First-principles data

We ran transition-state theory on optB88-vdW//r²SCAN+rVV10 (no better than guessing on published processes) on the initial uptake of bis(ethylcyclopentadienyl)ruthenium after the inhibitor hexafluoroacetylacetone (enol) (100 Pa; a layer with a one-molecule gap in each cell wherever it stays) on Cu(111) (bare) versus SiOCH, represented by methylated amorphous SiO2 with 2.8 Si–CH3 and 1.4 OH per nm² (p_precursor = 10 Pa) (remark: r2SCAN+rVV10 missed its lab check on sticking probabilities; first steps on ideal surfaces, not a film's selectivity; one patch of a glass that a learned potential made; the limits are for a further step that takes 1 s or no time; the slab may have a lower form; this approach missed its lab check on selectivity; uptake on Cu(111) may be too high; uptake on SiOCH may be too high) and found that its lower limit of log10 of the uptake rate on Cu(111) over that on SiOCH (150 °C) is 6.4, its lower limit of log10 of the uptake rate on Cu(111) over that on SiOCH (250 °C) is 9.8, its lower limit of log10 of the uptake rate on Cu(111) over that on SiOCH (350 °C) is 7.6, its upper limit of log10 of the uptake rate on Cu(111) over that on SiOCH (150 °C) is 18.1, its upper limit of log10 of the uptake rate on Cu(111) over that on SiOCH (250 °C) is 13.2 and its upper limit of log10 of the uptake rate on Cu(111) over that on SiOCH (350 °C) is 10.4.